Calculated properties

We ran PBE0-D3(BJ)//ωB97X-D3(BJ) on the gas-phase dissociation Ru(chd)(CO)2 → Ru(CO)2 + chd (chd: 1,3-cyclohexadiene) (remark: not checked against measurements) and found that its bond strength (BDE, 0 K) is 2.74 eV.
We ran CCSD(T)//ωB97X-D3(BJ) on the gas-phase dissociation SiMe2(OSiMe3) → SiMe(OSiMe3) + CH3 (remark: not checked against measurements) and found that its bond strength (BDE, 0 K) is 2.27 eV.
When the gas-phase dissociation ZrCl2(NMe2) → ZrCl(NMe2) + Cl is calculated with ωB97M-V//ωB97X-D3(BJ) (remark: not checked against measurements; a ground state's spin is unsure), the bond strength (BDE, 0 K) is 5.49 eV.
When gas-phase TiOI2 fragmenting into TiOI and atomic iodine is calculated with ωB97M-V//ωB97X-D3(BJ) (remark: not checked against measurements; unsure, as CCSD(T) disagrees), the bond strength (BDE, 0 K) is 2.71 eV.